1. α-quartz silica in P3221, S(O)–Zr(Si) center, in its lowest form at each charge: DD-r2SCAN (remark: the supercell may bias an open shell's anisotropy; not checked against measurements) rate of change of the formation energy with equibiaxial tensile strain in (001), charge +1, Fermi level at the top of the valence band -115 meV/%, dE_f/dε for uniaxial stress ∥ [100] (ε > 0 in tension, q = +1, EF = E_VBM, min. over orientations) -109 meV/%, strain coefficient of the formation energy (tension positive) for uniaxial loading along [100] with free lateral relaxation, most positive over orientations, charge +1, Fermi level at EV 48 meV/%
2. F on O's site in amorphous Ga-Zn oxide (Ga:Zn = 2:1), at an O site originally bonded to Ga at 1.81 Å, Ga at 1.88 Å, Zn at 1.99 Å, Fermi level at the conduction band minimum, against ½F2 and ½O2: DD-PBE0 (remark: a learned potential made the glass; not checked against measurements; one site in one model; includes a lasting rearrangement of the glass) formation energy in charge state +1 0.49 eV
3. bare 4H-SiC(11-20), C atom (in CH3; bonded to 3 H, and to Si of the surface) of reacted GaMe3 (split into C2H6Ga (on C) and CH3 (on Si)), coverage 0.93 per nm²: r2SCAN ΔSCF on r2SCAN+rVV10 geometries (remark: its lab check passed, but had no case like this; other products may be lower) BE(C 1s) relative to E_vac of the surface prior to adsorption (single-line experimental calibration) 288.71 eV, binding energy offset of the carbon 1s photoemission peak from the substrate's own peak 0.90 eV, initial-state contribution to the C 1s core-level shift relative to the substrate peak -0.38 eV, final-state (screening) contribution to the C 1s binding energy shift from the substrate line 1.28 eV
4. gas-phase reaction Mo(N(CH3)2)4 + C6H5OH → Mo(OC6H5)(N(CH3)2)3 + HN(CH3)2, second reactant: a molecular model of a phenolic hydroxyl; surface modeled: an oxidised carbon mask, or a resist: PBE0-D3(BJ)//ωB97X-D3(BJ) (remark: not checked against measurements) activation enthalpy at 298 K relative to the separated reactants on the singlet surface -17.1 kJ mol⁻¹
5. Be-for-Ta substitution in amorphous Cu50Ta50, mean over sites: r2SCAN meta-GGA (remark: this method missed its lab check; a learned potential made the glass; only 2 sites gave a value; sites were chosen for an easy hop of the host's atom) ΔQ relative to Ta self-diffusion (ΔEm − Eb, vacancy mechanism, Eb > 0 for attraction) 0.29 eV
6. baddeleyite (zirconia), C(i), net spin 0 μB at charge +2 and 1 μB at charge +1: HSE06 hybrid DFT (remark: one charge is never the lowest (negative U); the host also self-traps holes; such values missed their lab check) emission FWHM at 0 K for hole capture in charge state +1 0.71 eV
7. a Si dangling bond (backed by three C) near the interface of Al2O3 on 4H-SiC(0001), 0.8 Å into the 4H-SiC from interface 1, the Si face, (0001), of 4H-SiC against Al2O3, total charge 0, reaction: Si• + NH3 → Si-NH2 + H: HSE06 hybrid DFT (remark: one path at one site in one model; an end point may not be fully relaxed; the climb out of an intermediate well exceeds this barrier; more than one step, with one saddle converged; not checked against measurements) barrier height for the reverse reaction 1.16 eV
8. HCl* → Cl* + H* bond scission on Si-terminated NiSi2 (111) pre-covered with 10.4 Si nm⁻², 1.15 nm² cell: RPBE//rev-vdW-DF2 energy barrier for the surface reaction from the adsorbed initial state 0.19 eV, reverse reaction barrier with respect to separately adsorbed products 1.85 eV, apparent activation energy relative to the gas-phase reactant 0.14 eV, ΔΔE_TS (covered − clean, each vs. gas phase) -0.30 eV
9. monoclinic hafnium oxide in P21/c, v(Hf)–v(O) center, on the O site with 3 Hf neighbours at a mean 2.08 Å, net spin 0 μB at charge -2 and 1 μB at charge -3, in a metastable form at charge -2: r2SCAN meta-GGA (remark: this method missed its lab check) trap level Et − Ev (-2/-3) 4.14 eV, trap depth Ec − Et (-2/-3) 0.44 eV
10. Si segregated to the Ir(111)/Ru(0001) coherent interface, one solute atom per 0.77 nm², matched at 1:1 surface cells, rotated by 0°, Ru strained by 0.5% and 0.5%: RPBE (remark: the same calculation in r2SCAN missed its lab check; an idealized interface, with no sites tried inside the Ru; the conductor would break within itself first) Rice-Wang embrittlement energy per solute atom, signed negative for embrittlers and positive for cohesion enhancers, solute ending up on the Ru fracture surface -0.60 eV
11. H-containing amorphous SiOCN (11 at.% H, simulated as Si40O40N18C10H14), reaction Si-C + HCl → Si-Cl + H-C of one molecule with one Si-C bond, at one 1.88 Å bond picked as typical, with the attacked Si bonded to 2 O and 2 C, and the leaving C to 2 H and 2 Si at angles of 106°, 107° and 120° to the bond: r2SCAN+rVV10 (remark: the glass is a bond-switching model) ZPVE contribution to the reactant-complex energy (w.r.t. the infinitely separated molecule and glass) 0.06 eV, zero-point vibrational energy (ZPVE) correction to the saddle-point energy relative to the free molecule and the gas-free glass -0.02 eV, ZPE correction to ΔE_rxn (relative to the separated gas molecule and glass) 0.16 eV
12. wurtzite AlN in P63mc, Ge on Al's site next to Zn on Al's site, charge +1, spin 1/2, about C1 symmetry, nucleus: N with 3 Al at 1.90 Å and 1 Zn at 2.22 Å, with the most spin: r2SCAN on HSE06 geometries (remark: in a test radical the isotropic part was over 25% off the all-electron value) ¹⁴N isotropic hyperfine coupling constant 31.9 MHz, ¹⁴N anisotropic hyperfine constant b (A∥ = a + 2b) 25.7 MHz
13. zircon-type ZrSiO4, P(Si), net spin 1 μB at charge -2 and 0 μB at charge -3, in a metastable form at charge -3: DD-r2SCAN (remark: one charge is never the lowest (negative U)) generalised configuration coordinate offset ΔQ between the -2 and -3 charge states 2.65 amu^½ Å, maximum atomic displacement between charge states -2 and -3 0.39 Å
14. amorphous In-Ga-Zn oxide (In:Ga:Zn = 1:1:4), In atom (bonded to 5 O; 2.55 Å from the defect) at interstitial H (charge +1; as a hydroxyl; nearest metals Zn at 2.4 Å, In at 2.5 Å, Zn at 2.5 Å, In at 2.6 Å and Zn at 2.7 Å): HSE06 on r2SCAN geometries (remark: such values missed their lab check, which had only other elements; a learned potential made the glass; includes a lasting rearrangement of the glass) ¹¹⁵In nuclear quadrupole coupling constant (C_Q) 215 MHz
15. Al(Me-amd)I2 dissociation on Al-terminated NiAl(100) (Al(Me-amd)I2* → AlI2* + Me-amd*), Me-amd: N,N'-dimethylacetamidinate: harmonic transition-state theory on rev-vdW-DF2 (remark: this method missed its lab check on barriers; a bond is so stretched that an adsorbate may be little more than its pieces; the surface itself rearranges; only an estimate, as no saddle converged; further bonds break past the saddle) base-10 logarithm of the forward reaction rate constant in s⁻¹ at 200 °C 1.2, base-10 logarithm of the forward reaction rate constant in s⁻¹ at 300 °C 3.1, base-10 logarithm of the forward reaction rate constant in s⁻¹ at 400 °C 4.4
16. W-N bond-breaking reaction in wet etching of an oxidized tungsten nitride surface (modeled as the cluster WO2(OH)-NHWO2OH) by aqueous HF, 3 further explicit waters, etchant at 1 mol/L, a path on which the metal first binds the new group: PBE0-D3(BJ)/SMD//B3LYP-D4 (remark: this method missed its lab check; includes the metal's uptake of water; the metal may hold too few waters; forms with a further bridge, which can be much lower, were left out) complexation free energy at 25 °C (reactant complex minus separated reactants) -19.3 kJ mol⁻¹, free energy of the W–F bond-forming transition state TS1 relative to the isolated reactants at 25 °C -4.4 kJ mol⁻¹, Gibbs free energy of the intermediate (bond intact, new non-water ligand on the metal) relative to the separated reactants at 25 °C -7.7 kJ mol⁻¹, relative free energy of the product complex (PC) at 25 °C, with the sum of the isolated reactants set to zero -100.5 kJ mol⁻¹
17. In-for-W substitution in amorphous Ru46W28N26, mean over sites: RPBE on r2SCAN geometries (remark: not checked against measurements; a learned potential made the glass; only 2 sites gave a value) E_sub (vs. bulk In and bulk W) 1.48 eV
18. monolayer WSe2, one impact of a neutral 25 eV H atom, incident along the normal, on a line that passes 0.51 Å from Se at the top and 1.48 Å from W 1.7 Å below the top, slab at 0 K, at the moment of the greatest force on the projectile: PBEsol on r2SCAN geometries (remark: not checked against measurements; the pseudopotentials make the closest collision's repulsion too low; one trajectory, not a mean) potential energy referenced to the undisturbed surface and a distant projectile 23.52 eV
19. product complex of the gas-phase ligand exchange Hf(N(CH3)2)4 + SiH2I2 → Hf(N(CH3)2)3I + SiH2IN(CH3)2, singlet: ωB97X-D3(BJ) length of the Hf–N bond that is cleaved in the reaction 2.43 Å, Mayer bond order (MBO) of the Hf–N bond cleaved during the reaction 0.37, length of the Si–I bond that is cleaved in the reaction 4.36 Å, Mayer bond order (MBO) of the Si–I bond cleaved during the reaction 0.00, hafnium–iodine distance for the bond that the reaction forms 2.74 Å, MBO(Hf–I) for the bond formed during the reaction 1.12
20. the reaction CF* → C* + F* on Rh(100): optB88-vdW//rev-vdW-DF2 (remark: not checked against measurements) reaction energy for separately adsorbed reactants and products -0.43 eV
21. amorphous multicomponent oxide with In, Ga and Zn cations in a mole ratio of 1:2:1, Ga atom (with a share of the trapped electrons; neighbours O at 1.82, 1.88 and 1.97 Å; nearest metal Ga at 2.44 Å; 1.87 Å from the defect) at an O vacancy (charge 0; the missing O was bonded to 2 Ga and 1 Zn; nearest metals Ga at 1.6 Å, Ga at 1.9 Å, Zn at 2.6 Å, Ga at 3.0 Å and Ga at 3.1 Å): LAK on r2SCAN geometries (remark: such values missed their lab check; a learned potential made the glass; the sign means little, as η is near 1) ⁷¹Ga quadrupole coupling constant (C_Q) -22.8 MHz, quadrupolar asymmetry 0.85
22. amorphous Ga2O3 with an O vacancy, mean over 25 sites with 3 Ga around the O site: HSE06 hybrid DFT (remark: a learned potential made the glass; not checked against measurements; the RPA puts such levels lower in energy) energy separation EC − ET for the +2/0 transition, each charge state having made any downhill hop 0.28 eV
23. amorphous multicomponent oxide with In, Ga and Zn cations in a mole ratio of 2:3:1, O atom (bonded to 1 In, 1 Ga and 2 Zn; 3.81 Å from the defect) at an O vacancy (charge 0; the missing O was bonded to 1 In and 2 Ga; nearest metals In at 1.3 Å, Ga at 1.8 Å, Ga at 2.4 Å, In at 3.3 Å and Zn at 3.5 Å): LAK on r2SCAN geometries (remark: such values missed their lab check; a learned potential made the glass; the sign means little, as η is near 1) oxygen-17 quadrupolar coupling C_Q -2.38 MHz
24. amorphous In-Ga-Zn oxide (In:Ga:Zn = 3:2:1), Ga atom (bonded to 4 O; 2.51 Å from the defect) at an O vacancy (charge +2; the missing O was bonded to 1 In, 1 Ga and 1 Zn; nearest metals In at 2.2 Å, Ga at 2.5 Å, Zn at 2.7 Å, Zn at 2.7 Å and In at 3.5 Å): r2SCAN meta-GGA (remark: not checked against measurements; a learned potential made the glass; without the cell's charged background, about 0.2 eV higher per unit of positive charge; with the core hole its sign may differ) Ga 1s binding energy shift in the initial-state approximation, relative to the Ga mean in the pristine film 0.31 eV, initial-state Ga 1s core-level binding energy shift relative to the same atom in the defect-free structure 0.40 eV